Calculated properties

According to HSE, a fluorine-for-oxygen substitution complexed with a tungsten-for-hafnium substitution in ordered Hf0.5Zr0.5O2 in Pc (polar orthorhombic phase, Hf and Zr in alternate (001) planes, charge 0, spin 3/2, on the O site with 2 Hf and 1 Zr at a mean 2.11 Å, about C1 symmetry, nucleus: Zr with 7 O at 2.04 to 2.29 Å, 3.42 Å from the atom with the most spin) (remark: hardly checked against measurements for such a metal; the isotropic part is numerically unsure by about 3 MHz; the isotropic part lacks core polarization) has a principal ⁹¹Zr hyperfine value (smallest in size) of -4.38 MHz, a principal ⁹¹Zr hyperfine value (middle in size) of -4.93 MHz and a principal ⁹¹Zr hyperfine value (largest in size) of -5.59 MHz. At the HSE level, a niobium-for-zirconium substitution complexed with a fluorine interstitial defect in monoclinic ZrO2 (charge -1, spin 1/2, about C1 symmetry, nucleus: Zr with 7 O at 2.04 to 2.30 Å, 3.8 Å from the atom with the most spin) (remark: hardly checked against measurements for such a metal; the isotropic part is numerically unsure by about 3 MHz; the isotropic part lacks core polarization) shows a principal ⁹¹Zr hyperfine value (smallest in size) of -5.84 MHz, a principal ⁹¹Zr hyperfine value (middle in size) of -6.14 MHz and a principal ⁹¹Zr hyperfine value (largest in size) of -8.77 MHz. At the HSE level, a tin-for-silicon substitution complexed with a zirconium-for-silicon substitution in low quartz (SiO2) (charge +1, spin 1/2, about C1 symmetry, nucleus: Zr with 6 O at 1.89 to 2.74 Å, part of the defect, 2.33 Å from the atom with the most spin) (remark: the isotropic part is numerically unsure by about 3 MHz; the isotropic part lacks core polarization) shows a principal ⁹¹Zr hyperfine value (smallest in size) of 11.9 MHz, a principal ⁹¹Zr hyperfine value (middle in size) of 12.1 MHz and a principal ⁹¹Zr hyperfine value (largest in size) of 12.6 MHz.